DFT results

crystal, symmetry, case, method, energy relative to the unstrained cell [meV/atom], "mean in-plane stress, positive in tension [GPa]"
Ti₆CSe₂, No. 12, -1.2% (001) biaxial strain, SevenNet-l3i5 (machine-learned potential), 2.360, -2.058
In3Al2P5, R3m, -3% biaxial strain in the (11-20) plane, GFN1-xTB (tight binding), 16.56, -3.621